DFT results

Compound, System, Theory, Remark, Result
decomposition of adsorbed Al(CH₃)₃ to adsorbed Al(CH₃)₂ and adsorbed CH₃ on Mo(110) with 8.0 preadsorbed Cl atoms per nm², supercell area of 1.12 nm², harmonic transition-state theory on r²SCAN+rVV10//rev-vdW-DF2, "the same calculation in rev-vdW-DF2 missed its lab check on clean surfaces' barriers; the saddle has no imaginary mode on a rigid slab; the layer rearranges into a higher form than its reference, and a lower one may exist; may be too fast, as any rise to the separated fragments isn't counted", "log10 of the forward rate constant in s⁻¹ (200 °C) -0.3; log10 of the forward rate constant in s⁻¹ (300 °C) 1.3; log10 of the forward rate constant in s⁻¹ (400 °C) 2.4; log10 of the reaction probability per collision from the gas (300 °C, if the layer doesn't block it) -10.6"
the reaction Rh(Me-amd)(CO)2* → Rh(Me-amd)(CO)* + CO* on Rh(111) precovered with 1.9 Me-amd per nm², "1.57 nm² cell, Me-amd: N,N'-dimethylacetamidinate", harmonic transition-state theory on rev-vdW-DF2, "this method missed its lab check on clean surfaces' barriers; may be too fast, as any rise to the separated fragments isn't counted", "log10 of the forward rate constant in s⁻¹ (200 °C) 9.8; log10 of the forward rate constant in s⁻¹ (300 °C) 10.6; log10 of the forward rate constant in s⁻¹ (400 °C) 11.1; log10 of the reaction probability per collision from the gas (300 °C, if the layer doesn't block it) 0.0"
formation of CHOH* and O* from HCOOH* on the Ru(101̄5) slab with EtCp preadsorbed at a surface density of 1.8 nm⁻², supercell area of 1.69 nm², harmonic transition-state theory on RPBE//rev-vdW-DF2, an adsorbed state may be short-lived, log10 of the forward rate constant in s⁻¹ (200 °C) 2.7; log10 of the forward rate constant in s⁻¹ (300 °C) 4.5; log10 of the forward rate constant in s⁻¹ (400 °C) 5.7